DFT results

Task: estimate the GGA-PBEsol result for O6RuSr2Zr in I4/m (+2.4% [001] uniaxial strain).
Answer: mean transverse strain ε_trans -0.640 %

Q: What does GGA-PBE give for O6SnSr2Ti in I4/m (+3% [001] uniaxial strain)?
A: The mean transverse strain ε_trans is -0.867 %.

Task: estimate the r²SCAN result for Zr4MoC5 in R-3m (+0.8% uniaxial strain along [0001]).
Answer: mean transverse strain ε_trans -0.188 %

Q: What does GGA-PBEsol give for C3Hf2Mo in P6_3mc (+3% [11-20] uniaxial strain)?
A: The mean transverse strain ε_trans is -1.484 %.

Task: estimate the LDA result for ordered AlAs0.5P0.5 in P-4m2 (-1.5% [001] uniaxial strain).
Answer: mean transverse strain ε_trans 0.514 %

Task: estimate the GGA-PBEsol result for ordered Ga0.5Al0.5N in P3m1 (+1.5% [1-100] uniaxial strain).
Answer: mean transverse strain ε_trans -0.362 %

Q: What does GGA-PBE give for CaLu2ZrCu4 in R-3m (+1.5% uniaxial strain along [0001])?
A: The mean transverse strain ε_trans is -0.358 %.

Q: What does GGA-PBE give for AgCu2HgLa4Sb8 in I-42m (-3% [001] uniaxial strain)?
A: The mean transverse strain ε_trans is 0.824 %.

Task: estimate the GGA-PBEsol result for CaC2-type barium dioxide (-1.5% [110] uniaxial strain).
Answer: mean transverse strain ε_trans 0.347 %

Task: estimate the r²SCAN result for Al10NbW in R-3 (-1% [0001] uniaxial strain).
Answer: mean transverse strain ε_trans 0.214 %

Q: What does GGA-PBEsol give for CoFe4Ni3 in I4/mmm (+1.5% [001] uniaxial strain)?
A: The mean transverse strain ε_trans is -0.642 %.

Task: estimate the GGA-PBEsol result for ordered Mg0.5Zn0.5O in P3m1 (+3% [11-20] uniaxial strain).
Answer: mean transverse strain ε_trans -1.172 %